With MACE-MPA-0 (machine-learned potential), we obtain for a Pd dopant on an Ir site (13-fold site) in Ti5MnIr6 in Immm (on 1 of 12 sublattice sites) a substitution energy E_sub of 0.59 eV.
With r²SCAN, we obtain for Sc3MoN4 in P2/c an a of 5.451 Å, a lattice parameter b of 6.273 Å and a lattice constant c of 5.357 Å.
Calculations on ordered K2.5Li0.5Sb in R-3m with optB88-vdW yield a formation energy of -0.58 eV per atom.
Calculations on MgCuP in P6_3/mmc with PBEsol yield a density of states within about 0.4 eV of the Fermi energy of 0.125 states/eV per atom, a Hill shear modulus of 30.91 GPa, a Young's modulus (Voigt–Reuss–Hill average) of 83.28 GPa, an elastic constant C11 of 200.0 GPa, an elastic constant C12 of 110.9 GPa and an elastic constant C13 of 44.13 GPa.
With PBEsol, we obtain for a (10-10) film of Pd4Cu3Ga2 (about 7 Å thick (on the ordered crystal's own axes)) a density of states within about 0.2 eV of the Fermi energy of 0.375 states/eV per atom.
With HSE06, we obtain for a thin (001)-oriented layer of TaPt2 (slab thickness of about 10 Å) a calculated electronic band gap of 0.00 eV.
With r²SCAN+rVV10, we obtain for a Fe dopant on a Ge site in post-perovskite MgGeO3 (on 1 of 6 sublattice sites) a total spin magnetic moment of the cell of 4 Bohr magnetons and a maximum site-projected spin moment of 3.271 Bohr magnetons.
Calculations on a N dopant on an O site (site 8 of 8) in HfTiSi2O8 in Pm (on 1 of 32 sublattice sites) with PBEsol yield a substitution energy E_sub of 4.59 eV.
Calculations on RbHgTlCl6 in P312 with OFR2 yield an average electron effective mass of 0.82 m_e.
With LDA, we obtain for Cs2AgCuBr6 in I4/mmm (remark: doubtful: it includes the strain energy of another functional's geometry) a formation energy of -1.20 eV per atom.
Calculations on the (11-20) surface of Ti2TaNbC3 in R3m (7.7 Å film) with HSE06 yield a density of states within about 0.2 eV of the Fermi energy of 0.317 states/eV per atom.
With r²SCAN+D4, we obtain for the (110) surface of Al2SiS in I-42d (7.8 Å film) a CBM depth below vacuum of 4.27 eV.